Computed values

Experimentally, Ni3Sn4 (C2/m) has a formation enthalpy of -168 kJ/mol (298 K). When Ni3Sn4 (space group C2/m) is calculated with PET-OMat-S (machine-learned potential), the formation energy from the elements is -0.23 eV per atom.

When SnGeSi2O8 (space group C2) is calculated with r2SCAN meta-GGA, the formation energy from the elements is -2.29 eV per atom.

We ran DFT (PBE) on Hf5ZrNi3Pt3Ge6 (space group Pmm2) (remark: doubtful: it includes the strain energy of another functional's geometry) and found that its formation energy from the elements is -0.88 eV per atom.

When Ga5AlN6 (space group P31m) is calculated with r2SCAN meta-GGA (remark: doubtful: it includes the strain energy of another functional's geometry), the formation energy from the elements is -0.81 eV per atom.

We ran DFT-LDA on Ni2GeSi (space group P2_1/m) and found that its formation energy from the elements is -0.50 eV per atom.

When BiSb3Se4Te2 (space group Pm) is calculated with PBE+D3(BJ), the formation energy from the elements is -0.22 eV per atom.

Measurements on Ti2O3 (s-A (low-temperature), R-3c) find a formation enthalpy of -3.1525 eV/atom (298 K). When Th2S3-type titanium sesquioxide (space group Pnma) is calculated with DFT-LDA (remark: doubtful: it includes the strain energy of another functional's geometry), the formation energy from the elements is -3.34 eV per atom.

When Cd2HgZn2Se4S (space group Cm) is calculated with DFT (PBEsol), the formation energy from the elements is -0.52 eV per atom.

When a 2D sheet of Janus PtSSe (space group P3m1) (1 layer thick) is calculated with DFT-LDA, the formation energy from the elements is -0.38 eV per atom.

We ran PET-MAD-S 1.6+D3(BJ) (machine-learned potential) on a 2D sheet of Hf3ZrS8 (space group P2/m) (1 layer thick) and found that its formation energy from the elements is -1.82 eV per atom.

We ran DFT (PBEsol) on ZrSnS4 (space group Imma) (remark: doubtful: it includes the strain energy of another functional's geometry) and found that its formation energy from the elements is -1.02 eV per atom.

When SrAl2Si2 (space group P-3m1) is calculated with PET-OMAD-S (machine-learned potential), the formation energy from the elements is -0.30 eV per atom.

When TiGeO4 (space group Cmmm) is calculated with r2SCAN meta-GGA, the formation energy from the elements is -2.60 eV per atom.

When BiAlO3 (space group I4/mcm) is calculated with DFT (PBE), the formation energy from the elements is -2.05 eV per atom.

We ran PBE+D3(BJ) on Ga2AlAsSb2 (space group Imm2) (remark: doubtful: it includes the strain energy of another functional's geometry) and found that its formation energy from the elements is -0.16 eV per atom.

We ran SevenNet-l3i5 (machine-learned potential) on NiIr3 (space group Pm-3m) and found that its formation energy from the elements is 0.02 eV per atom.

When Pd4Co2Si3 (space group Amm2) is calculated with r2SCAN meta-GGA (remark: doubtful: it includes the strain energy of another functional's geometry), the formation energy from the elements is -0.49 eV per atom.

When Ag3PtAu2 (space group C2) is calculated with PET-OMat-S (machine-learned potential), the formation energy from the elements is -0.05 eV per atom.

We ran DFT-LDA on WMoSi4 (space group C2/m) (remark: doubtful: it includes the strain energy of another functional's geometry) and found that its formation energy from the elements is -0.51 eV per atom.

We ran PET-OMat-S (machine-learned potential) on Ni3PtAs8 (space group R-3) and found that its formation energy from the elements is -0.29 eV per atom.

When NbCrAlC (space group P-6m2) is calculated with DFT (PBEsol), the formation energy from the elements is -0.35 eV per atom.

We ran r2SCAN meta-GGA on SrCaCd2 (space group Fm-3m) and found that its formation energy from the elements is -0.35 eV per atom.

We ran DFT-LDA on H4SnN2F2 (space group C2/m) (remark: doubtful: it includes the strain energy of another functional's geometry) and found that its formation energy from the elements is -1.22 eV per atom.

We ran DFT (PBEsol) on Ag4Cu4ZnCd3 (space group Pmm2) and found that its formation energy from the elements is 0.08 eV per atom.